First-principles data

amorphous In-Ga-O with In:Ga = 1:5, Ga atom (bonded to 5 O at 1.87 to 2.04 Å), defect-free, quenched sample 8 by HSE06 on r²SCAN geometries (remark: such values missed their lab check; a learned potential made the glass) → ⁷¹Ga quadrupolar coupling constant C_Q 9.6 MHz
an extra Cl atom in amorphous Ti42Si8N50, mean over cells, no tunneling by PBEsol + harmonic transition-state theory on rescaled r²SCAN geometries and vibrations (remark: not checked against measurements; a most stable site has a host atom moved to another place, and a lower one may have been missed; the glass itself settled at a site, which makes this unsure; a site's energy may be too low, if the glass itself settled; the glass itself settled at a saddle, which makes this unsure; mostly host atoms move at a saddle, so the prefactor is poor; for H in metallic glasses such barriers are mostly above the measured ones; a learned potential made the glass; may be off by several orders of magnitude) → log₁₀[D(25 °C)/(m²/s)] -72.5, log₁₀[D(100 °C)/(m²/s)] -59.3, log₁₀[D(400 °C)/(m²/s)] -36.0
amorphous InGaZnO_x (In/Ga/Zn molar ratio 3/2/1), Ga atom (neighbours O at 1.83, 1.91, 1.94 and 2.23 Å; H at 1.63 Å; nearest metal In at 2.84 Å; 1.63 Å from the defect) at an O vacancy holding one H (charge -1; as H on metal; the missing O was bonded to 2 In, 1 Ga and 1 Zn; nearest metals Ga at 1.9 Å, Zn at 2.1 Å, In at 2.2 Å, In at 2.4 Å and In at 3.6 Å) by DFT-r2SCAN (remark: such values missed their lab check; a learned potential made the glass; it may ionize in a larger cell; metals trap two of the electrons, and in HSE06 such forms are almost never as stable as charge +1) → ⁷¹Ga quadrupolar coupling constant C_Q -24.1 MHz, electric field gradient asymmetry parameter 0.63
HfO2 in Pca21, F on O's site next to Ti on Hf's site, charge -1, spin 1, on the O site with 3 Hf at a mean 2.10 Å, about C1 symmetry, nucleus: Hf with 7 O at 2.06 to 2.22 Å, 3.37 Å from the atom with the most spin by DD-PBE0 on HSE06 geometries (remark: hardly checked against measurements for such a metal; the electron may be partly the host's own; the isotropic part lacks core polarization) → ¹⁷⁷Hf Fermi contact hyperfine interaction 4.41 MHz, ¹⁷⁷Hf anisotropic hyperfine parameter b (A∥ = a + 2b) -0.15 MHz
hydroxylated α-Al<sub>2</sub>O<sub>3</sub>(1-102) with 4.1 μ1-OH and 4.1 bridging OH per nm², ordered monolayer of the silanetriol C10H7F17O3Si (O-H* + R-Si(OH)3 → O-Si(OH)2R* + H2O, R = 1H,1H,2H,2H-perfluorodecyl), 2.74 molecules per nm², 2 per cell by rev-vdW-DF2 (remark: this kind of calculation missed its lab check; the silanes aren't cross-linked) → adlayer thickness from the outermost atom of the uncoated surface to that of the adsorbates, disregarding hydrogen 11.7 Å
P at the fcc Cu Σ27(115)[1-10] symmetric tilt grain boundary, one solute atom per 1.00 nm² by DFT-PBEsol (remark: the same calculation in r2SCAN missed its lab check) → segregation energy at the preferred site with respect to the substitutional position in bulk Cu (negative = exothermic) -0.28 eV
interstitial O near the interface of Al2O3 on 4H-SiC(0001), 5.2 Å into the amorphous Al2O3 from interface 2, the C face, (000-1), of 4H-SiC against Al2O3, bonded to 2 Al at charge 0, bonded to 3 Al at charge -2 by HISS (remark: one site in one model; a metastable level in HSE06; the defect moves or rebonds away from this site; the same calculation in HSE06 missed its lab check) → trap energy E<sub>T</sub> − E<sub>V</sub> for the 0/-1 transition, with E<sub>V</sub> of 4H-SiC 1.45 eV
ZnTe:P (F-43m, N_P = 2.8×10²⁰ cm⁻³, 1.56% of Te sites), periodic array of neutral dopants, at the undoped r2SCAN+rVV10 lattice, no spin-orbit coupling by TASK on r²SCAN geometries (remark: the same calculation in HSE06 missed its lab check) → doping-induced increase in optical bandgap 0.175 eV, hole optical effective mass 0.520 mₑ, ω<sub>p</sub> (unscreened) 0.858 eV
Sr/Ta co-doped orthorhombic Pbcn Hf<sub>0.5</sub>Zr<sub>0.5</sub>O<sub>2</sub> with 6.25% Sr and 12.5% Ta on the cation sites, stress-free, one quasi-random Hf13Zr13Ta4Sr2O64 cell by r²SCAN+rVV10 (remark: not checked against measurements) → shortest pseudocubic lattice parameter 4.983 Å, intermediate axis length of the pseudocubic unit cell 5.195 Å, longest edge of the pseudocubic cell 5.619 Å
gas-phase dissociative ionization e⁻ + LaEt2(OH) → LaEt2⁺ + OH + 2 e⁻ by r²SCAN-D4//ωB97X-D3(BJ) (remark: not checked against measurements) → minimum energy thermochemically required for the reaction at 0 K 9.83 eV
H/InN(0001), with the reaction site excluded from the H coverage, reaction InCH3(g) + NH2* → NH(InH(CH3))* (insertion in a surface bond) at a surface In atom, H on three top atoms in four, a neighbouring In bears H, 1.30 nm² cell by r²SCAN+rVV10 (remark: the surface rearranged as it relaxed) → In-N bond length of the newly formed bond in the product 2.01 Å, In-H bond length of the newly formed bond in the product 2.01 Å
4H-SiC, W at the C position (W<sub>C</sub>), 4H polytype, hexagonal (h) C site, charge +2, W relaxed off the site, like an interstitial beside a vacancy by HSE06 (partly with r²SCAN force constants) + T-matrix (remark: not checked against measurements; the defect's scattering is probably a little low; a charged defect's resonance can depend on the cell's size; from a small supercell, whose images affect the defect strongly) → lowest resonant phonon-scattering frequency, sharp or broad, from the scattering phase shifts 2.5 THz
wurtzite (B4) ZnO with a bare (10-10) surface, surface O atom (bonded to 3 Zn, and to B of the adsorbate; 0.1 Å above the adsorbate-free surface's top heavy atom) beside reacted BCl3 (split into BCl2 (on O and Zn) and Cl (on Zn)), coverage 0.75 per nm² by r²SCAN ΔSCF on r²SCAN+rVV10 geometries (remark: its lab check passed, but had no case like this; other products may be lower) → O 1s binding energy (referenced to the vacuum level of the adsorbate-free surface, calibrated to one measured line) 537.50 eV, O 1s BE shift from the substrate signal 2.04 eV, initial-state contribution to the substrate-referenced oxygen 1s binding-energy shift 1.28 eV, O 1s core-level shift from the substrate line (final-state part only) 0.76 eV
rocksalt Al<sub>0.67</sub>Sc<sub>0.33</sub>N co-doped with 2.08% Si on the cation sublattice and 2.08% C on the anion sublattice, stress-free, one quasi-random Al31Sc16SiCN47 cell by r²SCAN+rVV10 (remark: the same calculation in HSE06 missed its lab check) → theoretical electronic band gap (counting any defect levels) 1.66 eV
amorphous In-Ga-Zn oxide (In:Ga:Zn = 1:1:2), Zn atom (neighbours O at 1.96 and 2.01 Å; H at 1.63 Å; nearest metal Zn at 2.64 Å; 1.63 Å from the defect) at an O vacancy with one H 2.1 Å away (charge 0; as H on metal; the missing O was bonded to 1 In, 1 Ga and 2 Zn; the metals nearest to the vacant site are Zn at 1.6 Å, Zn at 1.9 Å, In at 2.2 Å, Ga at 3.0 Å and Ga at 3.5 Å) by DFT-r2SCAN (remark: a learned potential made the glass; it may ionize in a larger cell; this form is never the stable one in HSE06) → s-channel spin population in the atom's projector augmented-wave sphere 0.036 electrons, p component of the local spin magnetization in the PAW sphere 0.062 electrons, net spin of d character in the atom's projector augmented-wave sphere 0.008 electrons
the reaction O2* → 2 O* on Ir(111) precovered with 7.8 Cl per nm², 1.03 nm² cell by r²SCAN+rVV10//rev-vdW-DF2 (remark: the same calculation in rev-vdW-DF2 missed its lab check on clean surfaces' barriers; the layer rearranges into a higher form than its reference, and a lower one may exist; the search may have missed a lower arrangement of the layer) → activation barrier relative to the adsorbed reactant 0.25 eV, reverse E<sub>a</sub> relative to isolated adsorbed products 1.79 eV, change in apparent activation energy relative to the clean surface, both measured from the gas phase 0.82 eV
CF<sub>3</sub>C(O)CCOH(ads) → CF<sub>3</sub>C(O)CCO(ads) + H(ads) on the Rh(100) surface by optB88-vdW//rev-vdW-DF2 (remark: not checked against measurements) → ΔE<sub>rxn</sub> (species adsorbed separately) 0.07 eV
surface of amorphous InGaZnO<sub>4</sub>, initially bare, with 7.7 HCl per nm² added, recoil ejection of ZnCl from the surface, kick along the outward normal to the group ZnCl as a whole with ligands that it shared with its neighbours, which has 1 Zn-O, 2 Zn-Cl and 1 Cl-Zn bonds to the surface and whose Zn lies 0.91 Å below the highest atom, 1.16 nm² cell at 0 K by r²SCAN molecular dynamics (remark: not checked against measurements; may be off, as the trajectory didn't conserve energy well; a learned potential made the glass; the threshold for a recoil of one of its atoms alone could be quite different) → critical recoil energy for the Zn to be ejected as ZnCl<sub>2</sub> 5.07 eV
BiSbTe<sub>3</sub> in P2/m, interstitial B atom (B<sub>i</sub>), an ordered alloy by r²SCAN+rVV10 with HSE06 band edges + a hydrogenic model with r²SCAN's band mass (remark: an unsure finite-size correction; a lower state may be missing; spin-orbit coupling matters here, and is left out; this method missed its lab check) → ε(1+/0) − E<sub>v</sub> 0.60 eV, E<sub>c</sub> − ε(1+/0) 0.00 eV
bare anatase TiO2(101), S atom (bonded to H and C, and to Ti of the surface) of intact adsorbed MeSH, coverage 0.86 per nm² by r²SCAN ΔSCF on r²SCAN+rVV10 geometries (remark: not checked against measurements) → core-level S 2p3/2 binding-energy shift (relative to S bonded to H and C in gaseous MeSH) -0.21 eV, initial-state part of the S 2p3/2 shift (relative to S bonded to H and C in gaseous MeSH) 1.48 eV, final-state (screening) part of the S 2p3/2 shift (relative to S bonded to H and C in gaseous MeSH) -1.69 eV
the transition state of the gas-phase silylation WOF4 + Si2Cl6 → WO(SiCl3)F3 + SiCl3F, singlet path by ωB97X-D3(BJ) → absolute value of the imaginary frequency 129 1/cm, r(W–Cl) for the extra bond linking the two reactants 2.71 Å, order of the additional tungsten-chlorine bond between the two reacting species from Mayer analysis 0.35, Hirshfeld charge of the first reactant fragment 0.10 e
zinc-blende GaSb, Ti at the Ga position (Ti<sub>Ga</sub>), net spin 1 μB at charge 0 and 2 μB at charge -1 by DFT-HSE06 → ε(0/1−) − E<sub>v</sub> 0.49 eV, E<sub>c</sub> − ε(0/1−) 0.27 eV
RuSi in Pm-3m, in biaxial tension in (110), equal strains in the plane, free along its normal by DFT-PBEsol (remark: past the first instability in r2SCAN) → average in-plane true stress at 6% biaxial strain 19.5 GPa, average in-plane true stress at 8% biaxial strain 22.8 GPa, average in-plane true stress at 10% biaxial strain 24.7 GPa, average in-plane true stress at 12% biaxial strain 25.4 GPa, average in-plane true stress at 14% biaxial strain 24.7 GPa
β-Ga<sub>2</sub>O<sub>3</sub> (010) surface without adsorbates, surface Ga atom (bonded to H and 3 O; 0.1 Å above the adsorbate-free surface's top heavy atom) beside the adsorbed product of the step H2 → H* + H* (H2 dissociates at a bond to H), coverage 0.73 per nm² by r²SCAN ΔSCF on r²SCAN+rVV10 geometries (remark: its lab check passed, but had no case like this; the surface is metastable, as it has a lower form; the product may have lower forms) → Ga 2p3/2 BE shift from the substrate signal 0.09 eV, initial-state contribution to the substrate-referenced gallium 2p3/2 binding-energy shift 0.07 eV, Ga 2p3/2 core-level shift from the substrate line (final-state part only) 0.02 eV
hydrolytic cleavage of the titanium–oxygen bond of the TiO<sub>2</sub> model compound Ti(OH)<sub>3</sub>-OTi(OH)<sub>3</sub> by H<sub>3</sub>O⁺ in aqueous acid, 3 further explicit waters, etchant at 1 mol/L, hydrolysis by LC-ωPBE-D3(BJ)/SMD//B3LYP-D4 (remark: this method missed its lab check; includes the metal's uptake of water; the metal may hold too few waters; forms with a further bridge, which can be much lower, were left out) → Gibbs energy change ΔG for forming the prereaction complex from the separated reactants at 25 °C -8.5 kJ/mol, G(TS) − ΣG(isolated reactants) for Ti–O bond cleavage at 25 °C 24.3 kJ/mol, free energy of the product complex with respect to the isolated reactants at 25 °C 13.7 kJ/mol
reactant complex (RC) for the ligand-exchange reaction ZrH<sub>3</sub>Cl + BH<sub>3</sub> → ZrH<sub>4</sub> + BH<sub>2</sub>Cl in the gas phase, singlet by ωB97M-V//ωB97X-D3(BJ) (remark: not checked against measurements) → H − H(separated reactants) at 298 K -239.6 kJ/mol
V_O–2H complex near the HfO<sub>2</sub>/Si(001) interface, 6.5 Å into the amorphous HfO2 from interface 1, the upper (001) face of Si against HfO2 by HISS (remark: one site in one model; the same calculation in HSE06 missed its lab check) → +2/0 trap level above the silicon valence band edge 1.14 eV
CH<sub>2</sub>N(ads) → HCN(ads) + H(ads) on the Pt(111) surface by harmonic transition-state theory on RPBE//rev-vdW-DF2 → log10 k<sub>f</sub>(200 °C) in s⁻¹ 3.0, log10 k<sub>f</sub>(300 °C) in s⁻¹ 4.8, log10 k<sub>f</sub>(400 °C) in s⁻¹ 6.1, common logarithm of the rate constant of the back reaction in s⁻¹ per site, at 300 °C and unit coverages 2.7
(Mg, Sb) co-doped anatase TiO<sub>2</sub> (1 Mg_Ti + 2 Sb_Ti in 16 f.u.), lowest arrangement found, stress-free, space group C2 by r²SCAN+rVV10 (remark: not checked against measurements) → ⟨Sb–X⟩ bond length 1.964 Å, effective coordination number of Sb 6, ⟨Ti–X⟩ bond length 1.946 Å, effective coordination number of Ti 5.9, ⟨Mg–X⟩ bond length 2.047 Å, effective coordination number of Mg 5.9
MgO in Fm-3m, F on O's site next to a vacancy of Mg, charge +1, spin 1, about Cs symmetry, nucleus: O with 6 Mg at 2.05 to 2.14 Å, 5.91 Å from the atom with the most spin by DFT-HSE06 (remark: HSE06, which gave the structure, may spread the hole too far) → ¹⁷O principal hyperfine coupling constant (smallest in magnitude) 1.70 MHz, principal component of A(¹⁷O) with the second-largest magnitude 1.74 MHz, largest-magnitude principal value of the ¹⁷O hyperfine tensor -6.01 MHz, core contribution to the ¹⁷O Fermi contact term 2.06 MHz
HO<sub>2</sub>⁻-mediated scission of Ta-N in TaO(OH)<sub>2</sub>-NHTaO(OH)<sub>2</sub> (oxidised-surface cluster model of Ta nitride) in water, without breaking the O-O bond of HO<sub>2</sub>⁻, 3 further explicit waters, etchant at 1 mol/L, a path on which the metal first binds the new group by PBE0-D3(BJ)/SMD//B3LYP-D4 (remark: this method missed its lab check; the metal has fewer neighbors than in many solids, so may react far more easily than its film; the metal may hold too few waters; ωB97M-V's barriers on metals are below measured ones; forms with a further bridge, which can be much lower, were left out) → activation free energy at 25 °C (largest rise from the reactants or any earlier minimum) 64.8 kJ/mol, log10 of the Eyring rate constant per bond (s⁻¹) at 25 °C and 1 M etchant 1.4
c-BN, C–vacancy defect pair (C<sub>N</sub>–V<sub>N</sub>), charge +1, Cs symmetry, atom: the defect's C, with 4 B as neighbours by DFT-r2SCAN → single-atom spring constant k<sub>max</sub> along the stiffest direction with all other atoms clamped 52.1 eV/Å², intermediate principal value of the onsite force-constant tensor Φ<sub>ii</sub> (all other atoms clamped) 46.0 eV/Å², lowest eigenvalue of the single-atom Hessian (all other atoms frozen) 31.1 eV/Å²